Simulation summary

HfGe₅N₈ (space group R3̄m), P(N) center (next to 4 Ge), 1 in every 16 substituted by DFT-LDA (remark: doubtful: it includes the strain energy of another functional's geometry) -> substitution energy 2.39 eV
dicalcium stannate (space group Pbam), Pb(Ca) center, 1 in every 8 substituted by DFT-LDA -> substitution energy 4.90 eV
TiNiC (space group P-62m), B substituting for C (next to 3 Ni and 6 Ti), 1 in 9 by PET-OMat-S (machine-learned potential) -> substitution energy -0.66 eV
Si₅GeSn₄ (space group I4̄m2), P(Si) center (site 3 of 3), 1 in every 15 substituted by DFT-LDA (remark: doubtful: it includes the strain energy of another functional's geometry) -> substitution energy 0.20 eV
Hg₂MgTe₃ (space group Imm2), Zn(Mg) center, 1 in every 5 substituted by hybrid DFT (HSE06) (remark: doubtful: it includes the strain energy of another functional's geometry) -> substitution energy 0.85 eV
Al₂AgPdLa (space group Cmme), Pb(Al) center (5-fold site), 1 in every 12 substituted by PET-OMat-S (machine-learned potential) -> substitution energy 0.81 eV
In3Se4 (space group R-3m), Ca substituting for In (3-fold site), 1 in 12 by HSE06+D3(BJ) (remark: doubtful) -> substitution energy -2.72 eV
PdNaKSe₂ (space group Cmc2₁), Fe(Pd) center, 1 in every 6 substituted by hybrid DFT (HSE06) (remark: doubtful: it includes the strain energy of another functional's geometry) -> substitution energy 0.15 eV
Al₄As₃Sb (space group Cm), Ga(Al) center (site 3 of 6), 1 in every 24 substituted by DFT-LDA (remark: doubtful: it includes the strain energy of another functional's geometry) -> substitution energy 0.39 eV
Ga₂TeS, Zn(Ga) center (next to 1 Ga and 3 Te) in a sheet, 1 in every 18 substituted by WC (remark: doubtful: it includes the strain energy of another functional's geometry) -> substitution energy 0.67 eV
2H-tantalum(IV) selenide (space group P6₃/mmc), Cu(Ta) center, 1 in every 8 substituted by DFT (r2SCAN) (remark: doubtful: it includes the strain energy of another functional's geometry) -> substitution energy 3.03 eV
Mg3Cd3Se2Te4 (space group P3m1), Zn substituting for Mg (site 2 of 3), 1 in 9 by hybrid DFT (HSE06) (remark: doubtful: it includes the strain energy of another functional's geometry) -> substitution energy 0.93 eV
CrMo₂WN₄ (space group P6̄m2), O(N) center (next to 3 Mo and 3 W), 1 in every 16 substituted by N12 -> substitution energy -0.44 eV
AlGaMgO₄ (space group C2/m), Cd(Ga) center, 1 in every 6 substituted by r2SCAN+D3(BJ)-ATM (remark: doubtful: it includes the strain energy of another functional's geometry) -> substitution energy 4.71 eV
In2NP (space group P3m1), C substituting for P (site 1 of 2), 1 in 8 by DFT (r2SCAN) (remark: doubtful) -> substitution energy 2.39 eV
Mg2Ge3O8 (space group P63mc), Cu substituting for Mg (4-fold site), 1 in 4 by DFT (r2SCAN) -> substitution energy 5.26 eV
Zr5Ga3O (space group P63/mcm), Pb substituting for Zr (17-fold site), 1 in 20 by DFT-LDA (remark: doubtful: it includes the strain energy of another functional's geometry) -> substitution energy 2.17 eV
Ge₇S₂Te₅ (space group Cm), Bi(Te) center (site 3 of 5), 1 in every 15 substituted by hybrid DFT (HSE06) -> substitution energy 1.09 eV
Cu₂BaO₂ (space group I4₁/amd), Zr(Cu) center, 1 in every 12 substituted by DFT-LDA (remark: doubtful: it includes the strain energy of another functional's geometry) -> substitution energy 0.18 eV
WV2O6 (space group P42/mnm), Ir substituting for V, 1 in 8 by DFT (PBEsol) -> substitution energy 4.45 eV
Ga₄GeSb₂Te (space group I4̄2m), P(Sb) center, 1 in every 10 substituted by PET-MAD-S 1.6+D3(BJ) (machine-learned potential) -> substitution energy -0.35 eV
beta-gallium monosulfide (space group P6₃/mmc), Re(Ga) center, 1 in every 16 substituted by N12 (remark: doubtful: it includes the strain energy of another functional's geometry) -> substitution energy 3.90 eV
GaBAs2 (space group P3m1), Cd substituting for Ga, 1 in 9 by PET-MAD-S 1.6 (machine-learned potential) -> substitution energy 1.55 eV
GdNiO3 (space group Pnma), N substituting for O (4-fold site), 1 in 24 by DFT (r2SCAN) -> substitution energy 4.36 eV